formula	symmetry	case	theory	remark	result
ordered RbIBr0.5Cl0.5	Cm	+3.38% shear, axes [001] and [010]	DFT (r2SCAN)	-	E(ε) − E(0) 1.430 meV/atom; τ 0.310 GPa
GaAl2N3	P3m1	-1% (0001) biaxial strain	MS-PBEl	-	E(ε) − E(0) 3.765 meV/atom; direction-averaged in-plane stress σip (positive for tension) -5.075 GPa
rutile SnO2	-	[001] axis strained uniaxially by -3%	MACE-MPA-0 (machine-learned potential)	-	E(ε) − E(0) 9.768 meV/atom; uniaxial stress σ (positive in tension) -8.409 GPa
KAuC2	P42/mmc	+1.2% biaxial strain in the (001) plane	DFT (PBEsol)	-	E(ε) − E(0) 4.943 meV/atom; direction-averaged in-plane stress σip (positive for tension) 2.638 GPa
Be2SnSiAs4	I-4	+0.8% biaxial strain in the (110) plane	DFT (r2SCAN)	-	E(ε) − E(0) 1.426 meV/atom; direction-averaged in-plane stress σip (positive for tension) 1.363 GPa
LaAuSe2	Pnnm	-4.5% (010) biaxial strain	WC	-	E(ε) − E(0) 13.87 meV/atom; direction-averaged in-plane stress σip (positive for tension) -1.844 GPa
ordered AlSb0.6As0.4	Cm	+1.5% (001) biaxial strain	SevenNet-0 (machine-learned potential)	-	E(ε) − E(0) 2.902 meV/atom; direction-averaged in-plane stress σip (positive for tension) 1.134 GPa
Cd3HgSb4As4	R3m	+4.5% biaxial strain in the (0001) plane, other dimensions held	hybrid DFT (HSE06)	doubtful	E(ε) − E(0) 21.41 meV/atom
BeO	I4/m	+3% (001) biaxial strain	DFT (PBEsol)	-	E(ε) − E(0) 15.87 meV/atom; direction-averaged in-plane stress σip (positive for tension) 10.45 GPa
ordered Sc0.5In0.25Al0.25N	R-3m	-1.5% (0001) biaxial strain	PET-OMAD-S (machine-learned potential)	-	E(ε) − E(0) 7.288 meV/atom; direction-averaged in-plane stress σip (positive for tension) -7.482 GPa
LaLiSTe	R-3m	+1.5% biaxial (10-10) strain at constant perpendicular cell length	SevenNet-0 (machine-learned potential)	-	E(ε) − E(0) 3.543 meV/atom; direction-averaged in-plane stress σip (positive for tension) 1.306 GPa
GaAlS2Se	Cm	+1% biaxial (100) strain at constant perpendicular cell length	DFT (r2SCAN)	-	E(ε) − E(0) 1.344 meV/atom; direction-averaged in-plane stress σip (positive for tension) 0.915 GPa
BAl4As4Sb	I-4m2	+1.5% shear, axes [100] and [001]	DFT (r2SCAN)	-	E(ε) − E(0) 0.852 meV/atom; τ 0.821 GPa
ordered CdS0.4Se0.6	R3m	-0.5% (0001) biaxial strain	Stillinger-Weber (force field)	-	E(ε) − E(0) 0.522 meV/atom; direction-averaged in-plane stress σip (positive for tension) -0.580 GPa
CsNO3	Pmmn	+2% (100) biaxial strain	r2SCAN+D3(BJ)	-	E(ε) − E(0) 2.226 meV/atom; direction-averaged in-plane stress σip (positive for tension) 0.972 GPa
ordered CdSnAs0.5Sb1.5	C2	[100] axis strained uniaxially by -1.5%	DFT (PBEsol)	-	E(ε) − E(0) 1.059 meV/atom; uniaxial stress σ (positive in tension) -0.686 GPa
Mg2ScTaO6	R3	+0.75% (0001) biaxial strain	r2SCAN+rVV10	-	E(ε) − E(0) 1.401 meV/atom; direction-averaged in-plane stress σip (positive for tension) 2.726 GPa
Li6S2Se	I4/mmm	+0.75% (001) biaxial strain	PET-OMAD-S+D3(BJ) (machine-learned potential)	-	E(ε) − E(0) 0.492 meV/atom; direction-averaged in-plane stress σip (positive for tension) 0.691 GPa
ordered ZnS0.75Te0.25	R3m	[0001] axis strained uniaxially by -3%	Stillinger-Weber (force field)	-	E(ε) − E(0) 6.537 meV/atom; uniaxial stress σ (positive in tension) -3.229 GPa
Cs3Ag2Cl2Br3	I4/mmm	[110] axis strained uniaxially by +2%	DFT (r2SCAN)	-	E(ε) − E(0) 1.450 meV/atom; uniaxial stress σ (positive in tension) 0.605 GPa
ordered AlAs0.25Sb0.75	P3m1	[0001] axis strained uniaxially by +1.5%	DFT (PBEsol)	-	E(ε) − E(0) 1.981 meV/atom; uniaxial stress σ (positive in tension) 1.561 GPa
ordered Al1.5Ga0.5CO	Fmm2	uniaxial strain ∥ [010]: +1.6%, transverse dimensions constant	SCAN+rVV10	-	E(ε) − E(0) 2.573 meV/atom; uniaxial stress σ (positive in tension) 4.626 GPa
AuInTe2	P1	+1.6% (001) biaxial strain	DFT (PBEsol)	-	E(ε) − E(0) 2.663 meV/atom; direction-averaged in-plane stress σip (positive for tension) 0.867 GPa
Al5N2P3	R3m	[11-20] axis strained uniaxially by -2.4%	PET-OMAD-S (machine-learned potential)	-	E(ε) − E(0) 3.289 meV/atom; uniaxial stress σ (positive in tension) -2.787 GPa